Simulation summary

a collision-limit estimate on PBE0-D3(BJ) predicts that the gas-phase reaction [GaBr3]2 → 2 GaBr3 (remark: not checked against measurements) has a maximum possible log10 k∞ at 200 °C, k∞ in s⁻¹ of 8.9, a maximum possible log10 k∞ at 300 °C, k∞ in s⁻¹ of 10.7 and a maximum possible log10 k∞ at 400 °C, k∞ in s⁻¹ of 11.9.
scalar-relativistic ωB97M-V gives an isolated neutral As–Te atom pair (lowest state found, impact parameter b = 0, vs. E$_{cm}$) (remark: not checked against measurements) a distance of closest approach r$_{0}$ at E = 1 eV of 1.889 Å, a distance of closest approach r$_{0}$ at E = 3 eV of 1.817 Å, a distance of closest approach r$_{0}$ at E = 10 eV of 1.658 Å, a distance of closest approach r$_{0}$ at E = 30 eV of 1.441 Å, a distance of closest approach r$_{0}$ at E = 100 eV of 1.156 Å and a distance of closest approach r$_{0}$ at E = 300 eV of 0.909 Å.
DFT (r2SCAN) predicts that a monolayer of GeSe isostructural with SnS (at -1% biaxial strain, in a form with the polar displacement turned along the zigzag axis, on the polar form's lattice) (remark: not checked against measurements; the gap closes away from the polar form, so it's sensitive to the k-mesh) has a total energy with respect to the polar structure of 671.24 meV per 4-atom cell.
r2SCAN+rVV10 gives single Cr atom on freestanding 1H-phase WSe$_{2}$ monolayer with both Se atoms removed from each of two neighbouring columns (remark: this method missed its lab check) a binding strength at the deepest site, measured from the isolated atom (positive if bound) of 2.87 eV, a penetration transition-state energy vs. free atom of -1.58 eV, a formation energy at the most stable site, referenced to bulk Cr of 0.88 eV, a formation energy of the pass-through transition state, referenced to bulk Cr of 2.16 eV, an energy at the most stable site relative to an adatom on the pristine sheet of -1.99 eV and a transition-state energy of through-layer migration, adatom on the pristine layer as reference of -0.70 eV.
r2SCAN+rVV10 gives an O atom (bonded to 3 Mo of the surface; one of 2 alike) of reacted RuO4 (split into ORu (on Mo) and 3 × O (on Mo)) on pristine Mo(110) (coverage 0.89 × 10¹⁴ cm⁻²) (remark: other products may be lower) a min. O-Mo bond length (to surface) of 2.00 Å, a maximum O–Mo bond distance to the substrate of 2.08 Å and a Δz above the uppermost heavy atom of the adsorbate-free surface of 1.3 Å.
hybrid DFT (HSE06) predicts that the polar Pca2₁ phase of Hf$_{0.5}$Zr$_{0.5}$O$_{2}$ with 6.25 cat.% Mg and compensating vacancies on 3.12% of O sites (cell and ions relaxed to zero stress, single Hf$_{15}$Zr$_{15}$Mg$_{2}$O$_{62}$ SQS cell) has a mean static dielectric constant at fixed strain of 22.6, a clamped static relative permittivity along a (long axis) of 19.3, a strain-clamped static dielectric constant ε$_{bb}$ of 23.4 and a static dielectric tensor component ε$_{33}$ at fixed strain, with 3 along the polar axis c of 25.0.
ωB97M-V//ωB97X-D3(BJ) predicts that the HfBr⁻ + Cl dissociation channel of isolated HfClBr⁻ (remark: not checked against measurements) has a 0 K dissociation energy of 6.05 eV.
transition-state theory with Eckart tunneling on r2SCAN-D4//ωB97X-D3(BJ) gives Zn(C$_{2}$H$_{5}$)$_{2}$ + OH → Zn(C$_{2}$H$_{4}$)(C$_{2}$H$_{5}$) + H$_{2}$O (abstraction, gas phase) (remark: in ωB97M-V at 300 °C it's limited by collisions, so only an upper bound; overstated, as the saddle lies below the reactants) a log₁₀ of the rate coefficient in cm³ molecule⁻¹ s⁻¹ at 100 °C in the high-pressure limit of -9.2, a log₁₀ of the rate coefficient in cm³ molecule⁻¹ s⁻¹ at 200 °C in the high-pressure limit of -9.2, a log₁₀ of the rate coefficient in cm³ molecule⁻¹ s⁻¹ at 300 °C in the high-pressure limit of -9.2 and a log₁₀ of the rate coefficient in cm³ molecule⁻¹ s⁻¹ at 400 °C in the high-pressure limit of -9.1.
PBEsol ΔSCF on r2SCAN+rVV10 geometries gives an Al atom (bonded to 2 C and Cl, and to O of the surface) of intact adsorbed AlMe2Cl on silanol-terminated α-quartz SiO$_{2}$(0001) slab (geminal SiOH: 9.7 nm⁻²) (coverage 0.70 × 10¹⁴ cm⁻²) (remark: its lab check passed, but had no case like this; its calibration, in a metal, may not carry over) a BE(Al 2p3/2) relative to E$_{vac}$ of the surface prior to adsorption (single-line experimental calibration) of 78.76 eV.
transition-state theory on r2SCAN+rVV10 gives the reaction Si-N + NH3 → Si-NH2 + H-N of one molecule with one Si-N bond in amorphous Si4O5N2 (at one 1.76 Å bond picked as typical, with the attacked Si bonded to 3 O and 1 N, and the leaving N to 3 Si at angles of 111° and 119° to the bond) (remark: not checked against measurements; a learned potential made the glass; may be several orders of magnitude too high; a higher saddle may lie on the way; no tunnelling or back reaction) a base-10 logarithm of the unimolecular rate constant in s⁻¹ for reaction of the pre-reactive complex at 25 °C of -30.1 and a log₁₀ of the pseudo-first-order rate constant per bond in s⁻¹, in equilibrium with gas at 1 bar and 25 °C of -37.7.
hybrid DFT (HSE06) gives interstitial Pt in Si2ON2 (Cmc21) (remark: a lower state may be missing; spin-orbit coupling matters here, and is left out; less sure for a partly filled d or f shell; a charge may not be stable; the carriers may be the host's own; the host's gap may be too narrow; this method missed its lab check) a transition level ε(-2/-4) measured from the VBM of 6.48 eV and a transition level ε(-2/-4) measured down from the CBM of 0.11 eV.
PBE0-D3(BJ)/SMD//B3LYP-D4 with no outer waters predicts that ligand exchange between [TeO(OH)$_{5}$]⁻ and C$_{3}$H$_{4}$O$_{4}$ yielding [Te(C$_{3}$H$_{2}$O$_{4}$)(OH)$_{5}$]⁻ and H$_{2}$O in aqueous solution (ligand, in any protonation state: malonate) (remark: not checked against measurements, and ωB97M-V/SMD's mean absolute error on binding constants is 8.1 log units) has a logarithm of the equilibrium constant (log_10 K) at 25 °C of 3.0.
r2SCAN+rVV10 gives a shorted capacitor of polar (Pca21) Hf0.5Zr0.5O2 (001) between Si-ended CoSi2(001) electrodes (8 cation planes thick, ordered alloy, fluorite-type CoSi2 strained to fit the film, abrupt single-domain model, polarization counted from cubic fluorite, with 1 O removed for each outermost cation at its top interface, at the top electrode) (remark: this method missed its lab check; the electrode is strained by up to 5.1%; includes any change in the interface's bonding) an electron barrier change ΔΦ$_{n}$ upon polarization switching (away from the electrode minus toward it) of 1.13 eV, a change in electron Schottky barrier height on polarization reversal, scaled to a thick film (P away from minus toward the electrode) of 1.27 eV and an effective electrode screening length (λ$_{eff}$) of 0.102 Å.
DFT (r2SCAN) gives a suspended (100)-oriented film, 0.24 nm in thickness, of PtAl (P2$_{1}$3, #198) (2 atomic layers, both surfaces Al/Pt-terminated and cleaved 0.92 Å above the next Al/Pt layer) an interplanar spacing after geometry optimisation (planes 1 and 2 from the top, negative owing to their interchange) of -0.001 Å.
TASK on r2SCAN geometries gives the I2 stacking fault on (0001) in InP (P63mc) (repeated every 48 Å) (remark: not checked against measurements; a shift away from the gap comes only from the repetition) a calculated decrease in band gap of 0.019 eV, a valence band maximum relative to that of the perfect crystal of -0.003 eV and a conduction band offset relative to the perfect crystal (positive upward) of -0.022 eV.
ωB97M-V/SMD//B3LYP-D4 gives the second transition state in the aqueous cleavage of the Ge-O bond of Ge(OH)3-OH by F⁻ (3 further explicit waters, etchant at 1 mol/L, associative path; at this point: 2 H transfers) a Wiberg bond index (WBI) for the Ge-O bond to the departing group of 0.43, a charge of the central Ge in Knizia's intrinsic atomic orbital scheme of 1.76 e and a partial charge on the leaving oxygen from intrinsic atomic orbital analysis of -0.73 e.